WC gives Cs3Bi3S3Te2Se (Cm) a calculated energy gap of 1.1 eV.
HSE06+D3 predicts that a sheet of Re2SSe2Te (P-1) (2-layer slab) has a calculated energy gap of 1.7 eV.
GW (G0W0@PBE) gives the (1 0 0) CuInTe2 surface (Pmn21) (film 4.4 angstroms in thickness) a calculated energy gap of 1.8 eV. Experimentally, bulk CuInTe2 (chalcopyrite, I-42d) has a band gap of 0.95 eV (298 K).
HSE06+D3(BJ) predicts that a sheet of ordered NiSe0.5S1.5 (P-3m1) (1 ML) has a calculated energy gap of 0.8 eV.
HSE12 predicts that the (100) surface of CaAuIn (Pnma) (14.6 Å film) has a calculated energy gap of 0.0 eV.
r2SCAN+rVV10 predicts that the (001) surface of Ni2AuCu8 (C2/m) (5.5 Å film) has a calculated energy gap of 0.0 eV.
HISS+SOC gives a (100) film of ScZrIn (~8 Å thick) a calculated energy gap of 0.0 eV.
DFT-PBEsol gives the (001) surface of FeCoNi (Pnma) (11.2 Å film) a calculated energy gap of 0.0 eV.
DFT-HSE06 predicts that the (1 0 0) RbLiZnO2 surface (I-4m2) (film 3.5 angstroms in thickness) has a calculated energy gap of 3.2 eV.
DFT-PBEsol gives CdGa4Sb4S (R3m) a calculated energy gap of 0.0 eV.
HISS+SOC gives ReSeTe (F-43m) a calculated energy gap of 0.5 eV.
DFT-HSE06 predicts that SrYPt2P2 (P-3m1) has a calculated energy gap of 0.0 eV.